C₁₃H₁₂BrF₃O₂ (P2₁) was studied in r2SCAN+rVV10 shifted to the HSE06 gap, where its refractive index in the long-wavelength limit equals 1.72, its high-frequency relative permittivity equals 2.96, its refractive index n (λ = 589 nm) equals 1.77, its zero-frequency electronic birefringence Δn(0) equals 0.331, its 589 nm birefringence equals 0.407 and its reciprocal dispersive power equals 18.
Within r2SCAN shifted to the HSE06 gap, ErCuW₂O₈ (P-1) is found to have a refractive index in the long-wavelength limit of 2.25, a high-frequency relative permittivity of 5.05, a refractive index n (λ = 589 nm) of 2.40, a zero-frequency electronic birefringence Δn(0) of 0.310, a 589 nm birefringence of 0.454 and an energy at which direct absorption first reaches 1 per micrometre of 2.55 eV.